## amorphous InGaZnO4, Ga atom (bonded to 4 O; 3.02 Å from the defect) at an O vacancy holding one H (charge -1; as H on metal; the missing O was bonded to 1 Ga and 2 Zn; nearest metals Zn at 1.9 Å, Ga at 2.0 Å, Zn at 2.1 Å, Ga at 2.6 Å and Zn at 2.9 Å)
DFT-r2SCAN results
remark: such values missed their lab check; a learned potential made the glass; metals trap two of the electrons, and in HSE06 such forms are almost never as stable as charge +1; includes a lasting rearrangement of the glass
nuclear quadrupole coupling constant C_Q of ⁷¹Ga: -17.0 MHz
electric field gradient asymmetry parameter: 0.79